Computed values

zinc-blende GaP in F-43m, N on P's site next to a vacancy of P, charge +3, Cs symmetry, local vibrational mode: the 2nd highest of 3 | PBEsol at r²SCAN's lattice | ω_harm (64-site cell, 1 k-point): 476 cm-1
α-cristobalite SiO2(101) with OSi(CH3)3 and OH surface densities of 2.4 and 2.4 nm⁻², respectively, band of the Si-O stretch of O bonded to Hf and Si (mixed with the Hf-O stretch of O bonded to Hf and Si; one mode per cell) at the reacting site after the step O-H* + HfCl4 → O-HfCl3* + HCl, 1.6 nm² supercell | r²SCAN+rVV10 (remark: such values missed their lab check in r2SCAN+rVV10; one of several forms of this termination; the product may have lower forms) | ν̃_harm: 977 cm-1 | harmonic frequency of the deuterated isotopologue (D replacing H): 979 cm-1